Calculated properties

AlCsAs2Se5 [P1] by DFT-r2SCAN -> magnetic moment per atom 0.00 μB per atom
Ga2Ni3Mg4O10 [C2/m] by DFT-HSE06 -> magnetic moment per atom 0.00 μB per atom
Zn2Co3 [P4_12_12] by DFT-r2SCAN -> magnetic moment per atom 1.00 μB per atom
HgAg2SiO4 [Fmm2] by DFT-r2SCAN -> magnetic moment per atom 0.00 μB per atom
RhPd4ZnI [P4/mmm] by DFT-r2SCAN -> magnetic moment per atom 0.00 μB per atom
Bi2SiS4 [Ccce] by r2SCAN+rVV10 -> magnetic moment per atom 0.00 μB per atom
Ga3Ru4Ge4 [P-4c2] by DFT-r2SCAN (remark: the magnetic order is undecided) -> magnetic moment per atom 0.02 μB per atom
LiVO4H2 [P1] by r2SCAN+rVV10 -> magnetic moment per atom 0.00 μB per atom